Cu2SnO5 in C2/c | r2SCAN | ρ: 6.54 g/cm³ | energy above the lowest-energy combination of other phases: 101 meV per atom | cohesive energy per atom: 4.15 eV/atom
NaLiCuOF2 in I4/mmm | r2SCAN | ρ: 3.79 g/cm³ | energy above the lowest-energy combination of other phases: 189 meV per atom | cohesive energy per atom: 3.97 eV/atom
PtAu2CrO6 in Cmmm | r2SCAN+U | ρ: 8.71 g/cm³ | energy above the lowest-energy combination of other phases: 186 meV per atom | total DOS at the Fermi energy: 0.44 per eV per atom
AuGaGeO5 in Pmma, No. 51 | r2SCAN | ρ: 6.59 g/cm³ | cohesive energy per atom: 4.37 eV/atom
ZrSnGe2 in Pmm2, No. 25 | r2SCAN | ρ: 7.20 g/cm³ | energy above the lowest-energy combination of other phases: 113 meV per atom | cohesive energy per atom: 4.53 eV/atom | total DOS at the Fermi energy: 0.31 per eV per atom
CaMgFeTe3 in P-1, No. 2 | r2SCAN | ρ: 4.47 g/cm³ | energy above the lowest-energy combination of other phases: 43 meV per atom | cohesive energy per atom: 3.54 eV/atom | total DOS at the Fermi energy: 0.18 per eV per atom
TaRhZn in I4mm | r2SCAN | ρ: 12.90 g/cm³ | energy above the lowest-energy combination of other phases: 159 meV per atom | cohesive energy per atom: 5.28 eV/atom | total DOS at the Fermi energy: 0.53 per eV per atom
PdGa2O5 in Pnnm, No. 58 | r2SCAN | ρ: 5.30 g/cm³ | energy above the lowest-energy combination of other phases: 77 meV per atom | cohesive energy per atom: 4.39 eV/atom
ThCr2Si2C in P4/mmm, No. 123 | r2SCAN | ρ: 7.70 g/cm³ | energy above the lowest-energy combination of other phases: 26 meV per atom | cohesive energy per atom: 5.43 eV/atom | total DOS at the Fermi energy: 0.58 per eV per atom
VCoB8 in P21212, No. 18 | r2SCAN | ρ: 4.39 g/cm³ | energy above the lowest-energy combination of other phases: 108 meV per atom | cohesive energy per atom: 6.08 eV/atom | total DOS at the Fermi energy: 0.23 per eV per atom
FeAgAl2 in P4/mmm, No. 123 | r2SCAN | ρ: 6.52 g/cm³ | energy above the lowest-energy combination of other phases: 38 meV per atom | cohesive energy per atom: 3.83 eV/atom | total DOS at the Fermi energy: 0.29 per eV per atom
LiMn2Ge in Fm-3m, No. 225 | r2SCAN | ρ: 5.63 g/cm³ | energy above the lowest-energy combination of other phases: 90 meV per atom | cohesive energy per atom: 3.15 eV/atom | total DOS at the Fermi energy: 0.32 per eV per atom
K2AgCuF6 in P21/c, No. 14 | r2SCAN+U+rVV10 | ρ: 4.20 g/cm³ | energy above the lowest-energy combination of other phases: 6 meV per atom
NiAlGe2 in P4/nmm, no spin | r2SCAN | ρ: 6.01 g/cm³ | cohesive energy per atom: 4.20 eV/atom | total DOS at the Fermi energy: 0.275 per eV per atom
BaTaAg in Pmmn, No. 59 | r2SCAN | ρ: 7.85 g/cm³ | energy above the lowest-energy combination of other phases: 63 meV per atom | cohesive energy per atom: 4.41 eV/atom | total DOS at the Fermi energy: 0.92 per eV per atom
Sc4As2S3 in C2/m, No. 12 | r2SCAN+rVV10 | ρ: 3.77 g/cm³ | energy above the lowest-energy combination of other phases: 20 meV per atom | cohesive energy per atom: 5.51 eV/atom | total DOS at the Fermi energy: 0.05 per eV per atom
hafnium oxynitrate in P21, No. 4 | r2SCAN+rVV10 | ρ: 4.45 g/cm³ | energy above the lowest-energy combination of other phases: 35 meV per atom | cohesive energy per atom: 4.92 eV/atom
YBiHfO5 in Pna21 | r2SCAN+rVV10 | ρ: 8.32 g/cm³ | energy above the lowest-energy combination of other phases: 82 meV per atom | cohesive energy per atom: 6.52 eV/atom
LaInSe3 in Pnma | r2SCAN+rVV10 | ρ: 6.18 g/cm³ | energy above the lowest-energy combination of other phases: 30 meV per atom; vs measured: LaInSe3 (hexagonal): density = 5.78 g/cm³ (directly measured density, not X-ray)
La2YB3N6 in P-1, No. 2 | r2SCAN+rVV10 | ρ: 5.50 g/cm³ | energy above the lowest-energy combination of other phases: 35 meV per atom | cohesive energy per atom: 6.66 eV/atom
LiSc2TaN4 in P21/m | r2SCAN | ρ: 6.30 g/cm³ | cohesive energy per atom: 6.30 eV/atom
Y2RuO5 in P21/c, No. 14 | r2SCAN | ρ: 6.34 g/cm³ | energy above the lowest-energy combination of other phases: 93 meV per atom | cohesive energy per atom: 6.41 eV/atom | total DOS at the Fermi energy: 0.20 per eV per atom
Zr2SiN4 in Pnma, No. 62 | r2SCAN | ρ: 5.17 g/cm³ | cohesive energy per atom: 6.63 eV/atom
CaAuGaO4 in Pnna, No. 52 | r2SCAN | ρ: 6.97 g/cm³ | energy above the lowest-energy combination of other phases: 59 meV per atom | cohesive energy per atom: 4.60 eV/atom
Sr2LaO3 in P-3m1 | r2SCAN | ρ: 5.87 g/cm³ | energy above the lowest-energy combination of other phases: 58 meV per atom | cohesive energy per atom: 5.64 eV/atom | total DOS at the Fermi energy: 0.23 per eV per atom
YTi3O6 in Ia-3, No. 206 | r2SCAN+U | ρ: 4.57 g/cm³ | energy above the lowest-energy combination of other phases: 74 meV per atom
Nb4Si in P4/nbm, No. 125 | r2SCAN | ρ: 7.74 g/cm³ | energy above the lowest-energy combination of other phases: 55 meV per atom | cohesive energy per atom: 6.42 eV/atom | total DOS at the Fermi energy: 0.74 per eV per atom; vs measured: Nb4Si (hexagonal): density = 8.01 g/cm³ (theoretical density)
LaGeO2(PO4) in P-1, No. 2 | r2SCAN+rVV10 | ρ: 5.56 g/cm³ | energy above the lowest-energy combination of other phases: 81 meV per atom | cohesive energy per atom: 6.00 eV/atom
zinc iodide in P-4m2, No. 115 | r2SCAN | ρ: 4.61 g/cm³ | cohesive energy per atom: 2.03 eV/atom; vs measured: ZnI2 (I41/acd): density = 4.666 g/cm³ (287.2 K), cohesive energy = 132 kcal/mol
Sn2SiO6 in P21/c, No. 14 | r2SCAN+rVV10 | ρ: 5.86 g/cm³ | energy above the lowest-energy combination of other phases: 99 meV per atom | cohesive energy per atom: 5.43 eV/atom
Na2HgSn in P4/nmm, No. 129 | r2SCAN | ρ: 6.07 g/cm³ | cohesive energy per atom: 1.67 eV/atom | total DOS at the Fermi energy: 0.366 per eV per atom
Pb2TiO6 in P2/c, No. 13 | r2SCAN+rVV10 | ρ: 8.39 g/cm³ | energy above the lowest-energy combination of other phases: 5 meV per atom | cohesive energy per atom: 4.94 eV/atom